Calculated properties

## intermetallic WRu₃ (P6̄m2)
r2SCAN meta-GGA results
remark: metallic, and in good metals electrons carry most of the heat
electronic thermal conductivity by Wiedemann Franz at 300 K: 40 W/(m K)
bulk over shear modulus: 2.27
longitudinal sound speed: 6.03 km/s
transverse sound speed: 3.18 km/s
mean sound speed: 3.55 km/s
Debye temperature: 437 K
minimum lattice thermal conductivity: 1.2 W/(m K)

## BaRhSnGe2 (I4mm)
r2SCAN meta-GGA results
remark: metallic, and in good metals electrons carry most of the heat
electronic thermal conductivity by Wiedemann Franz at 300 K: 30 W/(m K)
bulk over shear modulus: 2.05
longitudinal sound speed: 4.26 km/s
transverse sound speed: 2.31 km/s
mean sound speed: 2.58 km/s
Debye temperature: 270 K
minimum lattice thermal conductivity: 0.61 W/(m K)

## YRu2Ga2B (P4/mmm)
r2SCAN meta-GGA results
remark: metallic, and in good metals electrons carry most of the heat
electronic thermal conductivity by Wiedemann Franz at 300 K: 28 W/(m K)
bulk over shear modulus: 1.65
longitudinal sound speed: 6.13 km/s
transverse sound speed: 3.55 km/s
mean sound speed: 3.94 km/s
Debye temperature: 469 K
minimum lattice thermal conductivity: 1.2 W/(m K)

## intermetallic Cu₂Au (Cmcm)
r2SCAN meta-GGA results
remark: metallic, and in good metals electrons carry most of the heat
electronic thermal conductivity by Wiedemann Franz at 300 K: 210 W/(m K)
bulk over shear modulus: 3.88
longitudinal sound speed: 4.02 km/s
transverse sound speed: 1.76 km/s
mean sound speed: 1.99 km/s
Debye temperature: 248 K
minimum lattice thermal conductivity: 0.74 W/(m K)

## intermetallic HfRh₂Pd (P4/mmm)
r2SCAN meta-GGA results
remark: metallic, and in good metals electrons carry most of the heat
electronic thermal conductivity by Wiedemann Franz at 300 K: 55 W/(m K)
bulk over shear modulus: 2.05
longitudinal sound speed: 5.27 km/s
transverse sound speed: 2.86 km/s
mean sound speed: 3.19 km/s
Debye temperature: 384 K
minimum lattice thermal conductivity: 1.0 W/(m K)

## scandium molybdenum boride (Sc₂MoB₆) (P6/mmm)
r2SCAN meta-GGA results
remark: metallic, and in good metals electrons carry most of the heat
electronic thermal conductivity by Wiedemann Franz at 300 K: 52 W/(m K)
bulk over shear modulus: 1.01
longitudinal sound speed: 10.5 km/s
transverse sound speed: 6.83 km/s
mean sound speed: 7.48 km/s
Debye temperature: 1058 K
minimum lattice thermal conductivity: 3.0 W/(m K)

## intermetallic ZrAuAl₂ (P4/mmm)
r2SCAN meta-GGA results
remark: metallic, and in good metals electrons carry most of the heat
electronic thermal conductivity by Wiedemann Franz at 300 K: 47 W/(m K)
bulk over shear modulus: 1.85
longitudinal sound speed: 5.19 km/s
transverse sound speed: 2.91 km/s
mean sound speed: 3.24 km/s
Debye temperature: 372 K
minimum lattice thermal conductivity: 0.91 W/(m K)

## scandium oxide (Sc₅O₆) (C2/m)
r2SCAN meta-GGA results
remark: metallic, and in good metals electrons carry most of the heat
electronic thermal conductivity by Wiedemann Franz at 300 K: 34 W/(m K)
bulk over shear modulus: 1.57
longitudinal sound speed: 8.57 km/s
transverse sound speed: 5.03 km/s
mean sound speed: 5.57 km/s
Debye temperature: 734 K
minimum lattice thermal conductivity: 2.0 W/(m K)

## zinc indium sulfide (ZnIn₅S₈) (F4̄3m)
r2SCAN meta-GGA results
remark: metallic, and in good metals electrons carry most of the heat
electronic thermal conductivity by Wiedemann Franz at 300 K: 10 W/(m K)
bulk over shear modulus: 3.56
longitudinal sound speed: 4.52 km/s
transverse sound speed: 2.04 km/s
mean sound speed: 2.30 km/s
Debye temperature: 242 K
minimum lattice thermal conductivity: 0.60 W/(m K)

## intermetallic Ru₂RhAl₃ (Cmmm)
r2SCAN meta-GGA results
remark: metallic, and in good metals electrons carry most of the heat
electronic thermal conductivity by Wiedemann Franz at 300 K: 91 W/(m K)
bulk over shear modulus: 1.80
longitudinal sound speed: 6.87 km/s
transverse sound speed: 3.89 km/s
mean sound speed: 4.32 km/s
Debye temperature: 544 K
minimum lattice thermal conductivity: 1.5 W/(m K)

## YAu4In (Cmmm)
r2SCAN meta-GGA results
remark: metallic, and in good metals electrons carry most of the heat
electronic thermal conductivity by Wiedemann Franz at 300 K: 32 W/(m K)
bulk over shear modulus: 4.12
longitudinal sound speed: 3.26 km/s
transverse sound speed: 1.40 km/s
mean sound speed: 1.58 km/s
Debye temperature: 174 K
minimum lattice thermal conductivity: 0.46 W/(m K)